Compound, Symmetry, Theory, Remark, B/G, Longitudinal sound velocity v_L [km s⁻¹], Speed of sound (transverse waves) [km s⁻¹], Mean sound speed [km s⁻¹], Debye temperature θ_D [K], "κ_L,min [W/(m·K)]"
Sc3ZnAl3, Imm2, r2SCAN meta-GGA, "metallic, and in good metals electrons carry most of the heat", 1.35, 6.86, 4.19, 4.63, 516, 1.2
La₂MgPtO₆, No. 148, r2SCAN meta-GGA, -, 2.25, 5.72, 3.02, 3.38, 435, 1.2
MgCdS₂, No. 12, r2SCAN meta-GGA, -, 1.77, 5.68, 3.22, 3.58, 399, 0.95
Ti₄Sn₂N, No. 139, r2SCAN meta-GGA, "metallic, and in good metals electrons carry most of the heat", 3.10, 5.35, 2.54, 2.86, 331, 0.88
Tb₃CuGeSe₇, No. 173, r2SCAN meta-GGA, -, 2.09, 3.69, 2.00, 2.23, 232, 0.52
CoFe₃V₂(PO₄)₆, No. 1, r2SCAN+U, -, 3.81, 7.76, 3.42, 3.86, 505, 1.6
Y₂AuAl₆Ge₄, No. 166, r2SCAN meta-GGA, "metallic, and in good metals electrons carry most of the heat", 1.73, 5.41, 3.09, 3.44, 376, 0.87
chlorapatite (Ca₅(PO₄)₃Cl), No. 176, r2SCAN meta-GGA, -, 1.81, 6.56, 3.70, 4.12, 522, 1.4
BaNi6B4, P-3m1, r2SCAN meta-GGA, "metallic, and in good metals electrons carry most of the heat", 3.56, 5.80, 2.62, 2.96, 381, 1.2
CaNb₂O₃(PO₄)₂, No. 15, r2SCAN meta-GGA, -, 1.79, 6.72, 3.80, 4.22, 532, 1.4
LaZrTa3O11, C2, r2SCAN meta-GGA, -, 2.69, 5.94, 2.96, 3.32, 417, 1.2
Cs₂LiY(BH₄)₆, No. 202, r2SCAN meta-GGA, -, 1.86, 3.95, 2.21, 2.46, 339, 1.0
Cu₃V(PO₄)₄, No. 6, r2SCAN meta-GGA, -, 1.32, 5.53, 3.39, 3.74, 499, 1.4
Mg5Nb3N8, R-3m, r2SCAN meta-GGA, "metallic, and in good metals electrons carry most of the heat", 1.37, 8.92, 5.43, 5.99, 818, 2.3
Y₂InAl, No. 123, r2SCAN meta-GGA, "metallic, and in good metals electrons carry most of the heat", 2.18, 4.41, 2.35, 2.63, 268, 0.59
Eu3GaP3, Cmce, r2SCAN+rVV10, "metallic, and in good metals electrons carry most of the heat", 1.74, 4.10, 2.34, 2.60, 268, 0.58